- hexagonal actinium iodide (AcI3) (P6_3/m, hexagonal): r2SCAN meta-GGA electron effective mass 0.72 m0
- cubic Tl2MgZnH6 (Fm-3m, cubic): WC electron effective mass 0.24 m0
- magnesium alanate (MgAl2H8), freestanding sheet, biaxial strain ε∥ = +0.5%: LAK (remark: doubtful) electron effective mass 0.54 m0
- bismuth chloride (BiCl3), freestanding sheet: DFT (PBE) electron effective mass 0.81 m0